Task: estimate the r2SCAN result for Co_Ni in marcasite-type NiSe₂ (sublattice concentration 1/8).
Answer: cell parameter a 4.902 Å, lattice constant b 5.946 Å, lattice constant c 3.653 Å, average bond length at the dopant site (6 nearest neighbors) 2.409 Å and relative change in volume per atom -0.696 %

Task: estimate the LDA result for the SrMgPd₂Ga (100) surface (space group I4̄m2, tetragonal) (slab thickness = 4.2 Å) (remark: doubtful).
Answer: mean density of states in a window of roughly ±0.2 eV centred on E_F 0.458 states/eV per atom

Q: What does r²SCAN+rVV10 give for a neutral Se-on-Ga antisite (site 1 of 4) in Ga4Al4Se7S (space group P3m1) (48-atom cell)?
A: The calculated widest band gap in the vicinity of the Fermi level is 0.507 eV and the calculated HOMO-LUMO gap is 0.000 eV.

Q: What does rVV10 give for neutral Snᵢ in Mg₁₄NiSn (space group Amm2, orthorhombic) (32-atom host supercell)?
A: The mean density of states in a window of roughly ±0.4 eV centred on E_F is 0.409 states/eV per atom.